formula & method & remark & electron barrier [eV] & hole barrier [eV] \\
\hline
P6222 NbSi2(10-10) on R-3m CdCl2(0001) & r2SCAN+rVV10 with HSE06 band edges & this method failed a lab check: a barrier's change between two metals on one substrate & 0.28 & 4.58 \\